First-principles data

When Ba on Hf's site next to Zr on Hf's site in monoclinic HfO2 in P21/c is calculated with r²SCAN (remark: the host may rearrange around Ba_Hf–Zr_Hf(0); the host may rearrange around Ba_Hf(0)), the binding energy (positive if they attract) (Ba_Hf(0) + Zr_Hf(0) → Ba_Hf–Zr_Hf(0)) is 0.03 eV.